According to DD-PBE0 on HSE06 geometries, a substitutional scandium impurity at the magnesium site paired with hydrogen in an interstitial position (Sc$_\text{Mg}$–H$_\text{i}$) in rock-salt MgO (charge +1, spin 1/2, about C3v symmetry, nucleus: Mg with 1 H at 1.88 Å and 6 O at 2.04 to 2.24 Å, 1.88 Å from the atom with the most spin, mean of 3 alike) (remark: this charge is never the stable one) has a C$_Q$(²⁵Mg) of 0.67 MHz and a net spin within the atom's Voronoi cell of -0.003 electrons.